Simulation summary

We ran r2SCAN+rVV10 on RbBa2GaTe4 [Pnma] and found that its density is 5.16 g/cm³, its energy above competing phases is 58 meV/atom and its cohesive energy is 3.71 eV/atom.
We ran r2SCAN+rVV10 on MgSc4Te4Se [R3m] and found that its density is 5.43 g/cm³, its energy above competing phases is 84 meV/atom, its cohesive energy is 4.47 eV/atom and its states at Fermi level is 0.59 per eV per atom.
We ran r2SCAN+rVV10 on Ge7P16Se7 [Pm] and found that its density is 3.91 g/cm³, its energy above competing phases is 35 meV/atom and its cohesive energy is 3.55 eV/atom.
We ran r2SCAN on YBeSi [I41md] and found that its density is 3.98 g/cm³, its energy above competing phases is 24 meV/atom, its cohesive energy is 4.88 eV/atom and its states at Fermi level is 0.39 per eV per atom.
When NbCu7 [Fm-3m] is calculated with r2SCAN, the density is 8.83 g/cm³, the energy above competing phases is 242 meV/atom, the cohesive energy is 3.98 eV/atom and the states at Fermi level is 0.38 per eV per atom.
We ran r2SCAN on ScCuAl4 [I4/mmm] and found that its density is 3.81 g/cm³, its energy above competing phases is 27 meV/atom and its states at Fermi level is 0.22 per eV per atom.
When Al2Ge2S7 [Imm2] is calculated with r2SCAN+rVV10, the density is 2.91 g/cm³, the energy above competing phases is 32 meV/atom and the cohesive energy is 4.14 eV/atom.
We ran r2SCAN+rVV10 on In4S5 [P-3m1] and found that its density is 4.66 g/cm³, its cohesive energy is 3.53 eV/atom and its states at Fermi level is 0.158 per eV per atom.
We ran r2SCAN on LiGaGeO4 [P4122] and found that its density is 5.31 g/cm³, its energy above competing phases is 18 meV/atom and its cohesive energy is 4.86 eV/atom.
When Eu2AgInAs2H2 [P-4m2] is calculated with r2SCAN, the density is 7.41 g/cm³, the energy above competing phases is 37 meV/atom and the cohesive energy is 3.20 eV/atom.
We ran r2SCAN+rVV10 on alpha-mercurous molybdate [C2/c] and found that its density is 8.34 g/cm³, its energy above competing phases is -18 meV/atom and its cohesive energy is 4.10 eV/atom.
When Ca8Mg2NiPt [Imm2] is calculated with r2SCAN, the density is 2.79 g/cm³, the energy above competing phases is 23 meV/atom, the cohesive energy is 2.78 eV/atom and the states at Fermi level is 0.73 per eV per atom.
When gallium vanadate (GaVO4) [Cc] is calculated with r2SCAN, the density is 3.20 g/cm³, the energy above competing phases is 30 meV/atom and the cohesive energy is 5.45 eV/atom.
When MgV4O9 [P4/n] is calculated with r2SCAN+U, the density is 3.84 g/cm³ and the energy above competing phases is 57 meV/atom.
When Na5(CN2)2(N3) [I4/mmm] is calculated with r2SCAN, the density is 2.17 g/cm³, the energy above competing phases is -3 meV/atom and the cohesive energy is 4.33 eV/atom.
We ran r2SCAN on Li6Ni3In5GaO15 [C2/c] and found that its density is 6.04 g/cm³, its energy above competing phases is 32 meV/atom and its cohesive energy is 4.49 eV/atom.
When MoBO3 [R-3c] is calculated with PBEsol, the density is 5.25 g/cm³ and the energy above competing phases is 247 meV/atom.
We ran PBEsol on DyLu3Hg4 [Im-3m] and found that its density is 13.18 g/cm³, its energy above competing phases is 2 meV/atom and its states at Fermi level is 0.76 per eV per atom.
When ZrCd2 [I4/mmm] is calculated with PBEsol, the density is 8.57 g/cm³, the energy above competing phases is -6 meV/atom and the states at Fermi level is 0.61 per eV per atom.
When TlPbF3 [Pnma] is calculated with r2SCAN+rVV10, the density is 7.80 g/cm³, the energy above competing phases is 76 meV/atom and the cohesive energy is 3.86 eV/atom.
We ran r2SCAN on MgHfAlB6 [P6mm] and found that its density is 5.85 g/cm³, its energy above competing phases is 57 meV/atom, its cohesive energy is 5.85 eV/atom and its states at Fermi level is 0.07 per eV per atom.
We ran r2SCAN on half-Heusler MnIrSb [F-43m] and found that its density is 10.72 g/cm³, its energy above competing phases is 32 meV/atom, its cohesive energy is 4.69 eV/atom and its states at Fermi level is 0.52 per eV per atom.
We ran r2SCAN on Rh3Ga3Ge4 [Im-3m] and found that its density is 8.21 g/cm³, its energy above competing phases is -6 meV/atom, its cohesive energy is 4.47 eV/atom and its states at Fermi level is 0.24 per eV per atom.
When calcium manganite (CaMnO3) [R-3] is calculated with r2SCAN+U, the density is 4.12 g/cm³ and the energy above competing phases is 52 meV/atom.
When Sb2O3F3 [R32] is calculated with r2SCAN+rVV10, the density is 5.18 g/cm³, the energy above competing phases is 155 meV/atom, the cohesive energy is 3.92 eV/atom and the states at Fermi level is 0.13 per eV per atom.
We ran vdW-DF-cx on ScSbSe3 [R3m] and found that its density is 5.38 g/cm³ and its energy above competing phases is 28 meV/atom.
When cadmium silicon phosphide (CdSiP2) [I-42d] is calculated with r2SCAN, the density is 3.96 g/cm³, the energy above competing phases is -114 meV/atom and the cohesive energy is 3.42 eV/atom. Experiment gives CdSiP2 (I-42d) a density of 4 g/cm³ (chalcopyrite).
We ran r2SCAN on LaNdRhIrO6 [Cm] and found that its density is 9.15 g/cm³ and its energy above competing phases is 75 meV/atom.
We ran r2SCAN on Li8TaO6 [P-1] and found that its density is 4.27 g/cm³, its energy above competing phases is 91 meV/atom and its cohesive energy is 4.69 eV/atom.
We ran optB86b-vdW on TaSi2P4 [R3m] and found that its density is 4.47 g/cm³, its energy above competing phases is 82 meV/atom and its states at Fermi level is 0.32 per eV per atom.
We ran r2SCAN on TiTa2N3 [P63/mmc] and found that its density is 12.12 g/cm³, its energy above competing phases is 54 meV/atom, its cohesive energy is 7.33 eV/atom and its states at Fermi level is 0.27 per eV per atom.
We ran r2SCAN on Hf2Zr3B10 [P6/mmm] and found that its density is 8.08 g/cm³, its energy above competing phases is 1 meV/atom, its cohesive energy is 7.18 eV/atom and its states at Fermi level is 0.09 per eV per atom.